Relaxed structures from a DFT study of interstitial Ag at the 90° Shockley partial in Si (Fd-3m)

They can include metastable forms and reference structures, such as a clean host or a free molecule. Learned potentials proposed many of the starting structures, and made any amorphous part.

The defect in the dipole's cell (AgSi576, charge -3), relaxed in r2SCAN:
577
Lattice="18.8602 -18.9094 0.0129 21.0645 18.9094 -0.0214 0 0 15.3992" pbc="T T T"
Si 19.638 -16.148 0.022
Si 21.826 -15.347 0.021
Si 15.059 -12.998 0.022
Si 21.729 -12.991 0.016
Si 17.28 -12.204 0.02
Si 23.914 -12.161 0.013
Si 10.536 -9.859 0.013
Si 17.244 -9.84 0.014
Si 23.881 -9.821 0.008
Si 19.468 -9.054 0.011
Si 19.493 -6.694 0.01
Si 8.256 -5.88 0.01
Si 15.051 -5.899 0.005
Si 21.716 -5.901 0.006
Si 28.31 -5.94 0.018
Si 28.339 -3.6 0.019
Si 34.778 -3.611 0
Si 15.153 -3.536 0.004
Si 21.815 -3.542 0.003
Si 3.678 -2.754 0.021
Si 17.418 -2.756 0.003
Si 17.733 -0.411 0.01
Si 1.091 0.4 0.031
Si 20.267 2.749 0.002
Si 33.997 2.724 0.017
Si 7.343 2.795 0.003
Si 13.754 2.89 0.017
Si 29.303 3.446 0.026
Si 36.215 3.546 0.016
Si 15.965 3.6 0.006
Si 22.511 3.55 0
Si 29.353 5.839 0.011
Si 16.021 5.937 0.008
Si 22.624 5.906 0
Si 18.232 6.71 0.001
Si 24.864 6.684 0.003
Si 31.594 6.658 -0.006
Si 24.895 9.05 0.001
Si 11.637 9.066 -0.01
Si 18.248 9.057 0.003
Si 13.843 9.831 0.024
Si 20.457 9.847 -0.004
Si 27.127 9.834 0.012
Si 20.42 12.201 -0.006
Si 27.102 12.208 0.001
Si 16.003 12.959 -0.005
Si 22.629 12.996 -0.005
Si 22.534 15.355 -0.005
Si 18.084 16.139 0
Si 30.549 -2.863 0.141
Si 3.355 -0.394 0.081
Si 7.634 0.431 0.073
Si 13.811 12.166 0.056
Si 13.353 0.607 0.261
Si 31.059 -0.619 0.612
Si 11.141 0.616 1.257
Si 33.291 -0.557 1.702
Si 11.714 -3.43 1.806
Si 10.584 2.869 1.76
Si 18.518 -15.348 1.949
Si 18.412 -12.992 1.942
Si 25.02 -12.956 1.924
Si 13.896 -12.241 1.946
Si 20.617 -12.201 1.939
Si 13.887 -9.856 1.933
Si 20.577 -9.846 1.934
Si 27.176 -9.815 1.906
Si 16.12 -9.057 1.94
Si 29.395 -9.09 1.925
Si 9.421 -9.04 1.943
Si 22.782 -9.047 1.934
Si 29.381 -6.769 1.932
Si 16.151 -6.686 1.941
Si 22.798 -6.699 1.931
Si 9.428 -6.639 1.93
Si 18.391 -5.904 1.936
Si 25.01 -5.92 1.922
Si 11.674 -5.828 1.87
Si 25.084 -3.575 1.921
Si 18.495 -3.544 1.938
Si 33.707 -2.858 1.942
Si 27.294 -2.818 1.945
Si 14.044 -2.705 1.908
Si 20.738 -2.747 1.927
Si 27.494 -0.475 1.857
Si 21.027 -0.398 1.909
Si 23.289 0.397 1.858
Si 37.725 0.401 1.921
Si 23.618 2.742 1.913
Si 4.076 2.764 1.937
Si 16.979 2.752 1.935
Si 32.711 3.425 1.919
Si 19.202 3.548 1.93
Si 25.905 3.494 1.907
Si 6.228 3.611 1.907
Si 12.721 3.728 1.921
Si 32.725 5.835 1.909
Si 19.305 5.902 1.927
Si 25.989 5.869 1.917
Si 12.739 6.036 1.93
Si 14.955 6.739 1.933
Si 21.528 6.7 1.925
Si 8.339 6.771 1.862
Si 28.262 9.028 1.935
Si 14.951 9.068 1.944
Si 21.558 9.059 1.925
Si 23.781 9.849 1.925
Si 17.151 9.851 1.927
Si 17.109 12.194 1.925
Si 23.754 12.214 1.924
Si 19.307 12.983 1.918
Si 25.977 13.012 1.927
Si 19.211 15.329 1.911
Si 21.394 16.145 1.917
Si 21.091 18.505 1.923
Si 16.32 -16.15 1.954
Si 31.574 -5.998 2.018
Si 4.832 -3.531 1.951
Si 7.056 -2.703 1.958
Si 14.534 -0.38 2.006
Si 4.481 0.417 2.005
Si 16.747 0.4 1.959
Si 30.351 2.656 2.015
Si 28.245 6.631 1.955
Si 31.538 -3.672 2.081
Si 6.794 -0.335 2.109
Si 29.665 0.333 2.237
Ag 31.88 0.951 3.425
Si 11.241 -0.344 3.464
Si 34.411 0.342 3.693
Si 9.473 3.687 3.695
Si 26.074 -9.066 3.838
Si 12.763 -9.032 3.847
Si 26.067 -6.738 3.848
Si 12.781 -6.636 3.825
Si 21.814 -3.548 3.85
Si 24.036 -2.757 3.844
Si 10.656 -2.649 3.753
Si 24.258 -0.403 3.821
Si 36.692 -0.449 3.834
Si 26.466 0.372 3.77
Si 33.977 2.712 3.824
Si 13.697 2.78 3.827
Si 22.523 3.544 3.84
Si 36.217 3.537 3.849
Si 22.633 5.905 3.845
Si 9.45 6.012 3.764
Si 24.877 6.686 3.839
Si 18.237 9.041 3.849
Si 24.911 9.061 3.844
Si 20.41 12.195 3.849
Si 27.143 12.253 3.847
Si 22.618 12.988 3.847
Si 22.515 15.345 3.845
Si 18.131 16.116 3.847
Si 19.644 -16.144 3.875
Si 21.83 -15.341 3.875
Si 15.061 -13.006 3.864
Si 21.727 -12.991 3.865
Si 17.28 -12.213 3.866
Si 23.919 -12.191 3.859
Si 10.538 -9.872 3.862
Si 17.248 -9.849 3.86
Si 23.875 -9.849 3.855
Si 19.47 -9.059 3.859
Si 19.496 -6.701 3.856
Si 28.283 -6.035 3.852
Si 15.036 -5.873 3.863
Si 21.716 -5.902 3.854
Si 8.317 -5.802 3.864
Si 28.292 -3.727 3.86
Si 34.814 -3.596 3.872
Si 15.113 -3.5 3.869
Si 8.309 -3.388 3.855
Si 3.653 -2.762 3.867
Si 17.398 -2.744 3.864
Si 3.336 -0.401 3.876
Si 17.718 -0.4 3.92
Si 1.103 0.405 3.854
Si 13.438 0.422 3.899
Si 19.979 0.398 3.869
Si 20.278 2.747 3.852
Si 26.975 2.699 3.866
Si 7.299 2.897 3.859
Si 15.914 3.552 3.856
Si 29.352 5.82 3.908
Si 16 5.905 3.857
Si 31.604 6.639 3.85
Si 18.215 6.69 3.85
Si 11.645 6.775 3.851
Si 11.634 9.096 3.857
Si 13.853 9.824 3.875
Si 20.447 9.84 3.851
Si 27.147 9.862 3.852
Si 13.832 12.149 3.904
Si 16.014 12.967 3.858
Si 30.425 -2.858 4.016
Si 29.3 3.425 3.968
Si 7.709 0.606 4.126
Si 29.836 -0.613 4.514
Si 9.914 0.609 5.125
Si 27.631 -0.614 5.529
Si 10.452 2.854 5.627
Si 11.705 -3.438 5.738
Si 33.45 -0.422 5.7
Si 37.754 0.402 5.749
Si 8.354 6.754 5.715
Si 16.31 -16.155 5.795
Si 18.513 -15.357 5.805
Si 18.408 -12.998 5.794
Si 25.019 -12.94 5.797
Si 13.93 -12.207 5.786
Si 20.614 -12.207 5.792
Si 20.571 -9.852 5.787
Si 13.899 -9.835 5.771
Si 27.185 -9.822 5.759
Si 16.132 -9.051 5.783
Si 22.777 -9.058 5.78
Si 29.392 -9.059 5.792
Si 9.42 -9.045 5.788
Si 16.159 -6.686 5.779
Si 22.789 -6.712 5.78
Si 29.383 -6.735 5.797
Si 9.426 -6.647 5.785
Si 31.589 -5.987 5.837
Si 18.398 -5.907 5.781
Si 24.998 -5.941 5.774
Si 11.669 -5.834 5.763
Si 18.504 -3.551 5.779
Si 25.048 -3.607 5.775
Si 4.817 -3.548 5.783
Si 27.256 -2.895 5.765
Si 33.7 -2.789 5.777
Si 7.027 -2.705 5.772
Si 14.007 -2.699 5.818
Si 20.747 -2.749 5.777
Si 21.042 -0.403 5.789
Si 4.321 0.411 5.829
Si 16.587 0.407 5.843
Si 23.27 0.409 5.769
Si 16.968 2.746 5.783
Si 4.08 2.776 5.788
Si 23.595 2.754 5.776
Si 19.198 3.543 5.774
Si 25.863 3.529 5.771
Si 32.855 3.521 5.779
Si 6.237 3.634 5.803
Si 12.668 3.581 5.753
Si 12.707 5.928 5.761
Si 19.304 5.9 5.775
Si 25.973 5.893 5.774
Si 32.775 5.889 5.779
Si 14.921 6.696 5.782
Si 21.529 6.692 5.771
Si 28.224 6.666 5.802
Si 14.935 9.037 5.796
Si 28.254 9.05 5.784
Si 21.558 9.051 5.773
Si 17.143 9.82 5.775
Si 23.782 9.838 5.771
Si 17.114 12.163 5.771
Si 23.749 12.202 5.769
Si 19.306 12.978 5.78
Si 25.969 12.997 5.77
Si 19.219 15.329 5.779
Si 21.403 16.149 5.775
Si 21.138 18.516 5.776
Si 31.563 -3.66 5.883
Si 6.53 -0.37 5.886
Si 14.269 -0.34 5.945
Si 30.632 2.671 5.867
Si 31.223 0.362 6.14
Si 9.817 -0.369 7.312
Si 26.728 0.34 7.537
Si 10.408 -2.679 7.597
Si 24.415 -0.404 7.638
Si 34.513 0.377 7.61
Si 9.47 3.678 7.587
Si 9.442 6.002 7.641
Si 19.649 -16.146 7.729
Si 21.835 -15.344 7.728
Si 15.061 -12.998 7.717
Si 21.735 -12.987 7.717
Si 17.282 -12.204 7.719
Si 23.919 -12.156 7.714
Si 10.535 -9.863 7.717
Si 17.245 -9.84 7.714
Si 23.886 -9.814 7.708
Si 12.768 -9.055 7.698
Si 19.468 -9.053 7.712
Si 26.095 -9.031 7.684
Si 12.798 -6.673 7.676
Si 19.494 -6.693 7.711
Si 26.107 -6.691 7.697
Si 8.255 -5.88 7.71
Si 15.049 -5.9 7.705
Si 21.718 -5.899 7.706
Si 28.322 -5.924 7.718
Si 28.36 -3.578 7.722
Si 34.794 -3.63 7.685
Si 8.185 -3.506 7.7
Si 15.152 -3.538 7.705
Si 21.817 -3.54 7.707
Si 3.68 -2.755 7.725
Si 17.416 -2.757 7.703
Si 24.049 -2.747 7.697
Si 17.732 -0.411 7.711
Si 36.725 -0.409 7.674
Si 19.96 0.405 7.692
Si 20.267 2.749 7.704
Si 27.01 2.698 7.66
Si 34.008 2.713 7.709
Si 7.344 2.795 7.704
Si 13.753 2.889 7.715
Si 29.318 3.434 7.73
Si 36.221 3.547 7.707
Si 15.963 3.6 7.704
Si 22.51 3.551 7.701
Si 29.352 5.831 7.716
Si 16.021 5.937 7.707
Si 22.624 5.907 7.701
Si 31.594 6.649 7.697
Si 11.648 6.742 7.681
Si 18.232 6.711 7.701
Si 24.864 6.684 7.702
Si 24.894 9.049 7.701
Si 11.638 9.065 7.688
Si 18.247 9.058 7.704
Si 13.844 9.83 7.721
Si 20.458 9.846 7.701
Si 27.127 9.833 7.712
Si 20.422 12.199 7.703
Si 27.101 12.208 7.701
Si 16.011 12.944 7.689
Si 22.63 12.996 7.698
Si 22.536 15.354 7.699
Si 18.095 16.133 7.692
Si 30.579 -2.848 7.848
Si 3.366 -0.394 7.798
Si 1.111 0.404 7.754
Si 7.633 0.432 7.775
Si 13.814 12.165 7.751
Si 13.352 0.606 7.961
Si 31.119 -0.604 8.354
Si 11.141 0.616 8.956
Si 33.322 -0.6 9.363
Si 11.713 -3.431 9.506
Si 10.585 2.869 9.459
Si 16.318 -16.146 9.647
Si 18.414 -12.989 9.642
Si 25.023 -12.955 9.625
Si 13.882 -12.258 9.638
Si 20.621 -12.196 9.639
Si 13.877 -9.867 9.63
Si 20.581 -9.841 9.634
Si 27.178 -9.815 9.605
Si 16.113 -9.066 9.639
Si 29.397 -9.091 9.623
Si 9.42 -9.038 9.643
Si 22.789 -9.038 9.634
Si 29.385 -6.771 9.629
Si 16.145 -6.692 9.64
Si 22.809 -6.687 9.63
Si 9.427 -6.638 9.63
Si 18.387 -5.908 9.636
Si 25.025 -5.903 9.622
Si 11.673 -5.828 9.57
Si 25.107 -3.55 9.622
Si 18.492 -3.547 9.638
Si 33.73 -2.891 9.627
Si 27.327 -2.78 9.648
Si 14.042 -2.705 9.608
Si 20.734 -2.747 9.627
Si 21.025 -0.397 9.61
Si 27.578 -0.421 9.573
Si 23.286 0.4 9.561
Si 37.706 0.402 9.627
Si 23.616 2.744 9.615
Si 4.083 2.764 9.641
Si 16.977 2.753 9.634
Si 32.717 3.386 9.625
Si 19.199 3.55 9.63
Si 25.904 3.497 9.608
Si 6.234 3.612 9.611
Si 12.722 3.727 9.62
Si 32.706 5.801 9.617
Si 19.304 5.903 9.628
Si 25.986 5.871 9.617
Si 12.739 6.036 9.629
Si 14.955 6.739 9.632
Si 21.528 6.7 9.627
Si 8.341 6.772 9.562
Si 28.261 9.03 9.636
Si 14.951 9.068 9.642
Si 21.559 9.058 9.628
Si 23.781 9.849 9.625
Si 17.151 9.851 9.629
Si 17.109 12.194 9.629
Si 23.754 12.214 9.626
Si 19.303 12.99 9.624
Si 25.977 13.013 9.627
Si 19.202 15.342 9.619
Si 21.39 16.145 9.62
Si 21.082 18.505 9.634
Si 18.52 -15.345 9.65
Si 31.58 -6.007 9.717
Si 4.833 -3.531 9.652
Si 7.057 -2.702 9.659
Si 14.534 -0.381 9.705
Si 4.492 0.418 9.714
Si 16.744 0.401 9.659
Si 30.363 2.649 9.719
Si 28.243 6.633 9.654
Si 31.553 -3.682 9.782
Si 6.801 -0.334 9.814
Si 29.778 0.343 10.001
Si 11.243 -0.344 11.163
Si 34.237 0.338 11.385
Si 9.478 3.686 11.396
Si 26.076 -9.064 11.537
Si 12.761 -9.035 11.547
Si 26.071 -6.736 11.547
Si 12.779 -6.638 11.524
Si 28.287 -6.035 11.549
Si 21.815 -3.547 11.547
Si 24.039 -2.753 11.542
Si 10.656 -2.648 11.453
Si 24.265 -0.399 11.518
Si 36.555 -0.413 11.496
Si 26.482 0.376 11.468
Si 20.276 2.748 11.55
Si 33.97 2.705 11.527
Si 13.698 2.78 11.527
Si 22.518 3.545 11.54
Si 36.198 3.529 11.54
Si 22.633 5.904 11.545
Si 9.451 6.011 11.464
Si 24.875 6.688 11.54
Si 11.645 6.774 11.55
Si 24.911 9.062 11.544
Si 27.144 12.255 11.546
Si 22.616 12.989 11.548
Si 22.512 15.345 11.546
Si 18.094 16.148 11.543
Si 19.644 -16.145 11.575
Si 21.831 -15.34 11.574
Si 15.049 -13.014 11.561
Si 21.728 -12.99 11.564
Si 17.274 -12.216 11.564
Si 23.92 -12.191 11.558
Si 10.535 -9.871 11.561
Si 17.244 -9.852 11.56
Si 23.877 -9.847 11.555
Si 19.468 -9.061 11.558
Si 19.495 -6.702 11.555
Si 15.033 -5.876 11.562
Si 21.717 -5.901 11.553
Si 8.316 -5.8 11.562
Si 28.302 -3.727 11.554
Si 34.798 -3.603 11.584
Si 15.111 -3.502 11.568
Si 8.311 -3.387 11.555
Si 3.651 -2.763 11.568
Si 17.395 -2.745 11.563
Si 3.333 -0.402 11.578
Si 17.715 -0.4 11.619
Si 1.097 0.405 11.558
Si 13.439 0.422 11.597
Si 19.972 0.4 11.567
Si 26.974 2.702 11.569
Si 7.304 2.896 11.56
Si 15.914 3.553 11.555
Si 29.347 5.825 11.609
Si 16 5.906 11.557
Si 31.595 6.637 11.551
Si 18.215 6.692 11.552
Si 18.236 9.043 11.551
Si 11.633 9.094 11.556
Si 13.852 9.818 11.576
Si 20.445 9.842 11.551
Si 27.146 9.865 11.552
Si 13.829 12.141 11.607
Si 20.407 12.198 11.551
Si 16.007 12.962 11.563
Si 30.438 -2.864 11.714
Si 29.308 3.427 11.668
Si 7.717 0.607 11.827
Si 29.869 -0.611 12.204
Si 9.919 0.609 12.827
Si 27.661 -0.611 13.215
Si 10.456 2.855 13.328
Si 11.705 -3.438 13.438
Si 33.386 -0.421 13.419
Si 37.676 0.394 13.427
Si 8.354 6.751 13.414
Si 16.288 -16.154 13.495
Si 18.499 -15.358 13.496
Si 18.401 -12.999 13.493
Si 25.019 -12.941 13.496
Si 13.924 -12.213 13.488
Si 20.611 -12.208 13.49
Si 20.57 -9.852 13.486
Si 13.897 -9.838 13.472
Si 27.183 -9.825 13.458
Si 16.13 -9.054 13.482
Si 22.778 -9.057 13.479
Si 29.391 -9.064 13.491
Si 9.419 -9.041 13.486
Si 16.158 -6.688 13.477
Si 22.79 -6.71 13.479
Si 29.378 -6.741 13.497
Si 9.426 -6.644 13.483
Si 31.584 -5.998 13.538
Si 18.396 -5.909 13.479
Si 25.001 -5.938 13.471
Si 11.669 -5.834 13.462
Si 18.503 -3.553 13.476
Si 25.052 -3.601 13.472
Si 4.818 -3.548 13.481
Si 27.263 -2.894 13.458
Si 33.679 -2.785 13.488
Si 7.028 -2.706 13.471
Si 14.006 -2.699 13.517
Si 20.745 -2.749 13.473
Si 21.039 -0.403 13.482
Si 4.326 0.412 13.524
Si 16.585 0.408 13.542
Si 23.265 0.41 13.46
Si 16.967 2.746 13.482
Si 4.081 2.776 13.485
Si 23.593 2.755 13.472
Si 19.197 3.542 13.472
Si 25.859 3.532 13.472
Si 32.837 3.509 13.484
Si 6.238 3.633 13.501
Si 12.671 3.583 13.454
Si 12.708 5.929 13.461
Si 19.304 5.9 13.474
Si 25.972 5.896 13.474
Si 32.766 5.882 13.473
Si 14.922 6.696 13.483
Si 21.529 6.691 13.47
Si 28.223 6.673 13.502
Si 14.934 9.037 13.499
Si 21.558 9.05 13.471
Si 28.253 9.055 13.482
Si 17.141 9.824 13.478
Si 23.782 9.838 13.47
Si 17.108 12.169 13.478
Si 23.75 12.202 13.468
Si 19.297 12.992 13.475
Si 25.97 12.997 13.469
Si 19.2 15.35 13.474
Si 21.392 16.149 13.472
Si 21.09 18.512 13.455
Si 31.551 -3.675 13.588
Si 6.534 -0.37 13.582
Si 14.269 -0.34 13.644
Si 30.612 2.682 13.577
Si 31.188 0.367 13.844
Si 9.819 -0.369 15.012
Si 26.714 0.337 15.216
Si 10.408 -2.679 15.296
Si 24.407 -0.405 15.326
Si 34.473 0.385 15.321
Si 9.47 3.678 15.287
Si 9.442 6.002 15.34
Si 12.771 -9.053 15.399
Si 26.088 -9.04 15.383
Si 12.8 -6.672 15.374
Si 26.097 -6.702 15.396
Si 8.185 -3.506 15.399
Si 24.045 -2.749 15.393
Si 36.69 -0.405 15.388
Si 19.962 0.403 15.389
Si 27.003 2.692 15.355
Si 11.648 6.742 15.381
